Simulation summary

r2SCAN gives a (101) slab of Ga3 Rh1 Sc1 (Pnma, orthorhombic) a surface energy σ of 1.21 J/m2. r2SCAN predicts that a (010) slab of marcasite-type RuTe2 has a surface energy σ of 1.03 J/m2. r2SCAN predicts that a (120) slab of Cu1 In1 Mg2 Se4 (Pmn2_1, orthorhombic) has a surface energy σ of 0.44 J/m2. r²SCAN+rVV10 predicts that a (101) slab of Ho4 Mg1 S7 (Cm, monoclinic) has a surface energy σ of 0.76 J/m2. r²SCAN+U+rVV10 predicts that the (011) surface of Li2Mn2Si2O7 (Ama2) has a surface energy σ of 0.82 J/m2. r²SCAN+U+rVV10 predicts that a (001) slab of Cl7 Mn2 Rb3 (I4/mmm, tetragonal) has a surface energy σ of 0.17 J/m2. r2SCAN gives a (021) slab of Cu1 Rh1 Zr1 (Cmcm, orthorhombic) a surface energy σ of 1.85 J/m2. r²SCAN+rVV10 gives a (001) slab of Bi5 S2 Se5 (C2/m, monoclinic) a surface energy σ of 0.30 J/m2. r²SCAN+rVV10 predicts that a (100) slab of rock salt PbTe has a surface energy σ of 0.36 J/m2. r2SCAN predicts that a (230) slab of ordered Hg0.25Zn0.75Te (Pmn2_1, orthorhombic) has a surface energy σ of 0.22 J/m2. r2SCAN predicts that a (100) slab of zircon-type LuAsO4 has a surface energy σ of 0.74 J/m2. r2SCAN gives the (105) surface of Hf3CN2 (Immm) a surface energy σ of 2.03 J/m2. r²SCAN+rVV10 gives a (121) slab of As4 Ca3 In2 (Pnnm, orthorhombic) a surface energy σ of 0.85 J/m2. r2SCAN gives a (001) slab of O14 P2 Sr2 Te2 Zn3 (P2_1/c, monoclinic) (remark: may be polar) a surface energy σ of 1.23 J/m2. r2SCAN predicts that a (101) slab of Co1 Fe3 (P4/mmm, tetragonal) has a surface energy σ of 2.82 J/m2. r2SCAN predicts that the (113) surface of Mn8Ge (Fmmm) has a surface energy σ of 1.59 J/m2. r²SCAN+rVV10 gives a (021) slab of Bi1 Cs1 Hg3 (Cmcm, orthorhombic) a surface energy σ of 0.42 J/m2. r2SCAN gives a (110) slab of Sc2 Si4 V3 (P2_1/c, monoclinic) a surface energy σ of 2.16 J/m2. r2SCAN gives a (21-31) slab of Ac1 Ir3 Zn2 (P6/mmm, hexagonal) a surface energy σ of 1.67 J/m2. r²SCAN+rVV10 predicts that the (105) surface of ZrGeO4 (I41/a) has a surface energy σ of 1.70 J/m2. r2SCAN predicts that a (10-11) slab of In1 Mg2 Pd3 (R-3m, rhombohedral) has a surface energy σ of 0.98 J/m2. r2SCAN gives a (100) slab of In1 Ir2 O6 (P2_1/m, monoclinic) a surface energy σ of 1.16 J/m2. r2SCAN gives a (012) slab of Ge4 O10 Ti1 (P-1, triclinic) a surface energy σ of 1.11 J/m2. r2SCAN gives the (112) surface of YPd2O4 (I41/a) a surface energy σ of 1.68 J/m2.